DFT results

Formula & Symmetry & Functional & Remark & ΔH_mix relative to Sn4Ge3Si3 (R3m) and Sn4Ge3Pb3 (R3m) [meV per atom] \\
\hline
Sn4Ge3PbSi2 & #160 & MS2 & doubtful: it includes the strain energy of another functional's geometry & 46.63 \\